Computed values

Formula & Space group & Case & Method & Remark & Result & experiment \\
\hline
graphite (carbon) & P6$_3$/mmc & neutral carbon interstitial, 48-atom supercell, referenced to the pure elements & AIREBO (force field) & doubtful: it includes the strain energy of another functional's geometry & E$_f$ 10.1 eV & - \\
orthorhombic Mo1 O6 W1 & Pmc2$_1$ & 2D sheet, 2-layer & LAK & doubtful & conduction band minimum below the vacuum level 8.3 eV & - \\
α-cristobalite silicon(IV) oxide(0 0 1) surface & P4$_1$2$_1$2 & 10.6 Å thin film & DFT (r2SCAN) & - & conduction band minimum below the vacuum level 4.1 eV & SiO2 (amorphous): electron affinity 0.9 eV (298 K) \\
AuTeI & P21/c & (001) surface, 14.3 Å film & PET-OMat-S (machine-learned potential) & - & surface energy 0.1 J/m2 & - \\